* H atom transfer from adsorbed SiHBr to the Si-terminated (112) surface of tetragonal WSi$_{2}$, leaving SiBr*: RPBE//rev-vdW-DF2 (remark: not checked against measurements; the surface itself rearranges) reaction energy at infinite separation of the adsorbed species -0.25 eV
* alpha-quartz SiO$_{2}$, Fe-for-Si substitution (Fe$_{Si}$), spin magnetic moments of 5 and 4 μB in charge states -1 and -2, respectively: HSE06 (remark: such values missed their lab check) reorganisation energy λ for q = -1, starting at the q = -2 equilibrium geometry 1.22 eV, S$_{HR}$ in charge state -1, from the geometry of charge state -2 25, effective phonon energy ħΩ in charge state -1, along the -1/-2 configuration coordinate 40 meV, reorganisation energy λ for q = -2, starting at the q = -1 equilibrium geometry 1.16 eV, S$_{HR}$ in charge state -2, from the geometry of charge state -1 26, effective phonon energy ħΩ in charge state -2, along the -1/-2 configuration coordinate 36 meV
* iodine transfer from adsorbed SiI$_{3}$N(CH$_{3}$)$_{2}$ to the Si-terminated TiSi(210) surface (b < c < a setting) to form adsorbed SiI$_{2}$N(CH$_{3}$)$_{2}$: rev-vdW-DF2 (remark: not checked against measurements) reaction energy at infinite separation of the adsorbed species -1.78 eV
* diamond cubic Si, substitutional Ti atom (Ti$_{Si}$), spin magnetic moments of 0 and 1 μB in charge states 0 and -1, respectively: DD-r2SCAN + one-dimensional multiphonon theory with HSE06 coupling (remark: from an extrapolated curve; other routes probably dominate; such values missed their lab check badly, and real capture can be far faster) σ$_{n}$ (direct multiphonon, 300 K, q = 0) 4e-17 cm²
* water-induced Ge–Ge bond scission in the Ge(GeH$_{3}$)F$_{2}$-GeH$_{3}$ cluster model of germanium in aqueous solution, 3 additional explicit water molecules, pure water, associative pathway, not the lowest one found: LC-ωPBE-D3(BJ)/SMD//B3LYP-D4 (remark: this method missed its lab check; ωB97M-V's barriers for Ge and SiGe are far above those from measured etch rates) maximum Gibbs energy rise from the reactants or any minimum to a later transition state at 25 °C 165.5 kJ mol⁻¹
* bare (100)-oriented TiN surface, ordered monolayer of the phosphonic acid C10H6F17O3P (R-PO(OH)2 → RPO3H* + ½ H2, R = 1H,1H,2H,2H-perfluorodecyl): BEEF-vdW on rev-vdW-DF2 geometries (remark: this kind of calculation missed its lab check) grafting density giving the lowest per-molecule energy (of 2.8, 3.2 and 3.74) 3.20 molecules/nm²
* Al(EtCp)I2 adsorbed on Al/Co-terminated CoAl(110): rev-vdW-DF2 (remark: this method missed its lab check on binding energies; a bond is so stretched that an adsorbate may be little more than its pieces; some starts fell apart, so it may be short-lived) harmonic free energy of adsorption at 10 Pa and 200 °C -2.61 eV, harmonic free energy of adsorption at 10 Pa and 300 °C -2.28 eV, harmonic free energy of adsorption at 10 Pa and 400 °C -1.96 eV
* aqueous cleavage of the Ge-Ge bond of GeH3-GeH3 (a cluster model of germanium) by water, neat H₂O, direct path not via an adduct, 3 added explicit H₂O: PBE0-D3(BJ)/SMD//B3LYP-D4 (remark: this method missed its lab check; rough, as its top isn't a saddle; ωB97M-V's barriers for Ge and SiGe are far above those from measured etch rates) maximum Gibbs energy rise from the reactants or any minimum to a later transition state at 25 °C 169.1 kJ mol⁻¹, base-10 logarithm of the per-bond Eyring rate (s⁻¹) in neat water at 25 °C -16.8
* Be [P6$_{3}$/mmc, No. 194], (10$\bar{1}$1) facet, slab thickness 15.5 Å, relaxed 1×1 surface cell, interlayer spacing at the cut 1.43 Å, Be at a depth of 2.01 Å from the outermost atom: r2SCAN outward relaxation relative to the bulk-terminated position -0.04 Å, displacement parallel to the surface from the ideal bulk site 0.04 Å, nearest-neighbor Be-Be distance 2.192 Å
* amorphous Al$_{2}$O$_{3}$ MIM capacitor with Ru(0001) electrodes, Al atom (bonded to 5 O at 1.80 to 1.91 Å; 3.9 Å into the amorphous Al2O3 from the electrode's outer plane) in a stack: r2SCAN ΔSCF (remark: atoms' shifts narrowly missed their lab check; one small model of the interface; the stack has a lower, rebuilt form; the shift's zero is unsure by a few tenths of an eV; the frozen core made Al's shifts 12% off in test molecules) ΔBE(Al 2p) vs. the mean in amorphous Al$_{2}$O$_{3}$ at 3–5.5 Å from the metal -0.31 eV
* gas-phase reaction [GaMe2(OMe)]2 → 2 GaMe2(OMe): ωB97M(2)//PBE0-D3(BJ) (remark: not checked against measurements) enthalpy change of dissociation at 298 K 187.1 kJ mol⁻¹
* clean Mo(110) surface, reaction MoO2Cl2 → MoO2Cl* + Cl* at a full inhibitor layer of hexafluoroacetylacetone (enol) (bound by Hhfac → C5HO2F6* + ½ H2; 2.6 per nm²), less one molecule per cell,, 1.54 nm² periodic slab, gas held at 10 Pa: transition-state theory on optB88-vdW//r2SCAN+rVV10 (remark: not checked against measurements; with estimated vibrations) decadic logarithm of the rate coefficient in s⁻¹ for reaction out of the adsorbed state at 400 °C 11.9
* dual cation-doped m-HfO$_{2}$ (P21/c) with La on 12.5% and Ti on 6.25% of cation sites and charge-compensating vacancies on 3.12% of O sites, cell and ions relaxed to zero stress, single Hf$_{26}$La$_{4}$Ti$_{2}$O$_{62}$ SQS cell: PBEsol (remark: not checked against measurements; the polar phase is strongly distorted) ΔE relative to the polar Pca2_1 phase -16.6 meV per formula unit
* Al$_{3}$Ni intermetallic [Pnma, No. 62], Ni-on-Al antisite defect (Ni$_{Al}$), Al(8d) site: RPBE + dilute-defect thermodynamics (remark: not checked against measurements) low-T effective defect formation energy, E$_{f}$^eff, for the on-stoichiometry crystal 0.97 eV
* amorphous form of InGaZnO$_{4}$, O atom (bonded to 2 In, 1 Ga and 1 Zn; 2.92 Å from the defect) at an O vacancy holding one H (charge -1; as H on metal; the missing O was bonded to 1 In, 1 Ga and 1 Zn; nearest metals Zn at 2.0 Å, In at 2.1 Å, Ga at 2.2 Å, Ga at 2.6 Å and Ga at 2.9 Å): HSE06 on r2SCAN geometries (remark: such values missed their lab check; a learned potential made the glass; it may ionize in a larger cell; metals trap two of the electrons, and in HSE06 such forms are almost never as stable as charge +1) nuclear quadrupole coupling constant C_Q of ¹⁷O -1.67 MHz
* monoclinic (P21/c) HfO2 with Ca on 3.12% of the cation sites and compensating vacancies on 1.56% of the O sites, clamped to the polar phase's (001) plane at -1% biaxial strain, in its own lowest orientation, one quasi-random Hf31CaO63 cell: r2SCAN+rVV10 effective coordination number around Ca 5.8, mean bond distance of Ca to its bonded neighbours 2.254 Å, effective coordination number around Hf 6.6, mean bond distance of Hf to its bonded neighbours 2.113 Å, effective coordination number around O 3.4, mean bond distance of O to its bonded neighbours 2.116 Å
* β-Si$_{3}$N$_{4}$, vanadium-for-Si substitution, minimum-energy configuration at every charge state: HSE06 (remark: the supercell may bias an open shell's anisotropy; not checked against measurements) formation energy sensitivity to equibiaxial tensile strain in the (001) plane for the defect with charge 0, ∂E$_{form}$/∂ε -108 meV/%, dE_f/dε for uniaxial stress ∥ [100] (ε > 0 in tension, q = 0, min. over orientations) -45 meV/%, highest slope of formation energy vs. tensile strain among defect orientations, uniaxial stress along [100], charge 0 -17 meV/%
* indium zinc oxide (amorphous, 5 In per 1 Zn), O atom (bonded to 4 In at 2.13 to 2.33 Å), quenched, defect-free, sample ID 1: HSE06 on r2SCAN geometries (remark: such values missed their lab check; a learned potential made the glass) nuclear quadrupole coupling constant C_Q of ¹⁷O 3.07 MHz
* indium gallium oxide (amorphous, 1 In per 2 Ga), O atom (bonded to 1 In and 3 Ga; to 3 Ga without the defect; 3.77 Å from the defect) at interstitial H (charge -1; as a hydroxyl; nearest metals Ga at 2.4 Å, In at 2.5 Å, In at 2.8 Å, Ga at 2.9 Å and Ga at 3.0 Å): r2SCAN (remark: such values missed their lab check; a learned potential made the glass; it may ionize in a larger cell; metals trap two of the electrons, and in HSE06 such forms are almost never as stable as charge +1) nuclear quadrupole coupling constant C_Q of ¹⁷O 4.20 MHz, η$_{Q}$ 0.83
* gas-phase dissociation YCl2(SMe)⁺ → YCl(SMe)⁺ + Cl: ωB97M-V//ωB97X-D3(BJ) (remark: not checked against measurements) dissociation energy (T = 0 K) 2.89 eV
* 4H-SiC, N-vacancy pair (N$_{C}$–Vac$_{Si}$), 4H polytype, charge -2, spin 1/2, on the hexagonal site of C and the quasi-cubic site of Si, about C1 symmetry, nucleus: C with 3 Si at 1.83 to 1.84 Å, with the most spin: HSE06 isotropic HFCC for ¹³C 119 MHz, dipolar ¹³C hyperfine coupling constant T (A∥ = a$_{iso}$ + 2T) 59.7 MHz, net spin within the atom's Voronoi cell 0.692 electrons, integrated s spin density inside the atomic PAW sphere 0.028 electrons, N$_{p}$↑ − N$_{p}$↓ in the atom's PAW sphere 0.339 electrons
* 1T-HfS2 [P-3m1], In on Hf's site, in the growth that favours it most, with chemical potentials relative to the elements of -1.7 eV for In and -5.1 eV for Hf: r2SCAN+rVV10 with HSE06 band edges (remark: not checked against measurements) E$_{f}$(q = +1, E$_{F}$ = E$_{VBM}$) 1.94 eV, E$_{f}$(q = -1, E$_{F}$ = E$_{VBM}$) 1.68 eV, formation energy ΔE$_{f}$ with the Fermi level at the center of the bandgap 0.75 eV
* the reaction Mo(N(CH3)2)3(NH)* + H* → Mo(N(CH3)2)2(NH)* + HN(CH3)2* on Mo/N-terminated β-Mo2N(001): harmonic transition-state theory on optB88-vdW//rev-vdW-DF2 (remark: the same calculation in rev-vdW-DF2 missed its lab check on barriers; the saddle is only one stage's, and another may be higher; DFT didn't follow the whole path) log10 k$_{fwd}$ (s⁻¹ per site, unit coverages) at 200 °C -2.7, log10 k$_{fwd}$ (s⁻¹ per site, unit coverages) at 300 °C -0.1, log10 k$_{fwd}$ (s⁻¹ per site, unit coverages) at 400 °C 1.7, log10 of the reverse reaction rate per site in s⁻¹ at unit coverages and 300 °C 3.1
* clean monoclinic HfO$_{2}$($\bar{1}$11), ordered monolayer of the alcohol C8H18O (R-OH → RO* + H*, R = octyl, H* on a surface anion): rev-vdW-DF2 (remark: this kind of calculation missed its lab check; at one density or more, protons moved, so the layer isn't quite the equation's product) coverage Γ with the lowest energy per adsorbed molecule (2.29 or 4.58) 2.29 molecules/nm²
* OH-terminated α-Al$_{2}$O$_{3}$(0001) with 15.3 bridging OH nm⁻², band of the Si-O stretch of O bonded to two Al and Si (mixed with the skeletal bend at Si bonded to three C and O; one mode per cell) at the reacting site after the step O-H* + SiMe3(NMe2) → O-SiMe3* + HNMe2, slab model with a cell area of 1.4 nm²: r2SCAN+rVV10 (remark: not checked against measurements; the product may have lower forms) infrared intensity I$_{⊥}$ (per cell, field perpendicular to the surface plane) 190 km/mol
* vapor-phase ligand metathesis of WCl$_{6}$ with BH$_{3}$ giving WHCl$_{5}$ and BH$_{2}$Cl: ωB97M-V on a saddle from the learned potential OrbMol-v2 (remark: not checked against measurements; DFT didn't confirm this saddle) saddle-point electronic energy relative to the reactant asymptote on the singlet PES (step 2 of 2) -41.1 kJ mol⁻¹
* rock salt Al0.67Sc0.33N with Gd on 8.33% of the cation sites, stress-free, one quasi-random Al28Sc16Gd4N48 cell: r2SCAN+rVV10 (remark: not checked against measurements) a 4.316 Å
* gas-phase dissociation SeCl(OEt)⁻ → Se(OEt) + Cl⁻: ωB97M-V//ωB97X-D3(BJ) (remark: not checked against measurements) dissociation energy (T = 0 K) 0.74 eV
* ruthenium (0001) surface, bare before adsorption, with 11.9 × 10¹⁴ Cl atoms/cm² adsorbed, in-plane supercell area: 0.76 nm2: r2SCAN+rVV10 back bonds broken per computational cell 0.0
* the gas-phase dissociation Sn(allyl)Cl3⁻ (in loosely held pieces) → Sn(allyl)Cl2 + Cl⁻: ωB97M-V//ωB97X-D3(BJ) (remark: not checked against measurements) dissociation energy (T = 0 K) 2.08 eV
* uncovered GaN (10$\bar{1}$0) crystal face, etch step PF3(g) → F (on 1 Ga) + PF2 (on 1 Ga and 1 N) (PF3 breaking its P-F bond), lateral cell size: 0.99 nm²: r2SCAN+rVV10 ΔE$_{ZPE}$ for forming the product from the separated reactants 0.04 eV
* gas-phase dissociative ionization e⁻ + TeMe(CF3) → TeMe + CF3⁺ + 2 e⁻: PBE0-D3(BJ)//ωB97X-D3(BJ) (remark: not checked against measurements) thermochemical onset at 0 K 11.23 eV